First-principles data

1. gas-phase dissociative ionization e⁻ + WEtCl5 → WEtCl4 + Cl⁺ + 2 e⁻: r²SCAN-D4//ωB97X-D3(BJ) (remark: not checked against measurements) thermodynamic threshold energy at 0 K 15.23 eV
2. MoO2Cl2 adsorbed on the hydroxylated (010) surface of β-Ga2O3 bearing 5.8 terminal OH/nm² and 5.8 bridging OH/nm², coverage 0.73 per nm², intact: r²SCAN+rVV10 Q_Bader(adsorbate), net -0.09 e, change in vacuum level on adsorption 1.15 eV
3. Ce-substituted Pca2₁ HfO2, 6.25% of cation sites, clamped to the polar phase's (111) plane at +2% biaxial strain, in its own lowest orientation, one quasi-random Hf30Ce2O64 cell: DFT (LDA) (remark: not checked against measurements) shortest pseudocubic lattice parameter 5.051 Å, pseudocubic lattice parameter bpc, with apc ≤ bpc ≤ cpc 5.061 Å, longest pseudocubic axis 5.243 Å
4. Co (Fm-3m), free-standing 1.73 nm thick (100) film, 10 atomic layers, 300 K, current along [011], by projection on atomic spheres: DFT-PBEsol fraction of the ballistic conductance carried by layer 1 from the top 10.8 %, fraction of the ballistic conductance carried by layer 2 from the top 9.5 %, fraction of the ballistic conductance carried by layer 3 from the top 9.8 %, fraction of the ballistic conductance carried by layer 4 from the top 9.8 %, fraction of the ballistic conductance carried by layer 5 from the top 10.1 %
5. nitrogen incorporated in place of oxygen in an amorphous oxide of In, Ga and Zn in the atomic ratio 1:2:1, at an O site originally bonded to Ga at 1.88 Å, Ga at 1.93 Å, Ga at 1.98 Å: DFT (r2SCAN) (remark: a learned potential made the glass; not checked against measurements, and a related check on crystals missed; one site in one model; includes a lasting rearrangement of the glass) V_O filling energy per ½N2 (charge 0 vacant, -1 occupied, εF at the CBM, negative if energy is released) -0.40 eV, V_O filling energy per ½N2 (charge +2 vacant, -1 occupied, εF at the CBM, negative if energy is released) 0.48 eV
6. clean molybdenum (110) versus OH-terminated amorphous SiO2 (4.1 OH/nm²), initial uptake of MoCl5 after the inhibitor butylphosphonic acid (100 Pa; a full layer wherever it stays), precursor at 10 Pa: transition-state theory on optB88-vdW//r²SCAN+rVV10 (no better than guessing on published processes) (remark: r2SCAN+rVV10 missed its lab check on sticking probabilities; first steps on ideal surfaces, not a film's selectivity; one patch of a glass that a learned potential made; the limits are for a further step that takes 1 s or no time; the slab has a lower form; this approach missed its lab check on selectivity; uptake on SiO2 is rough) lower limit of log10 of the uptake-rate ratio Mo(110)/SiO2 at 250 °C -36.5, upper bound for the uptake rate on Mo(110) relative to that on SiO2, as log10, at 250 °C 2.4
7. previously adsorbate-free (10-10) face of AlN loaded with 3.2 HCl per square nanometer, 0.93 nm² cell: r²SCAN+rVV10 average Bader charge, before surface modification, on surface N atoms that receive 1 added H -2.42 e, mean net atomic charge (Bader) after modification, surface N with 1 added H neighbours -2.08 e, mean d(N–Al) of intact back bonds, pre-modification, surface N receiving 1 added H 1.804 Å, mean d(N–Al) of intact back bonds, post-modification, surface N with 1 added H 1.884 Å
8. SiO2/GaN structure with polar interfaces, O atom (bonded to 2 Si at 1.64 to 1.65 Å with an angle of 142°; 6.2 Å into the amorphous SiO2 from the interface at the Ga face (0001) of GaN) in a stack: hybrid DFT (HSE06) (remark: one small model of the interface) IAO partial charge on O in the ground state -0.91 e